Simulation summary

crystal	space group	system	method	strain energy per atom [meV per atom]	mean in-plane stress σ∥ (positive = tensile) [GPa]
HfTi3C2N2	Pmmm	+0.5% biaxial strain in the (001) plane	GFN1-xTB (tight binding)	0.825	2.010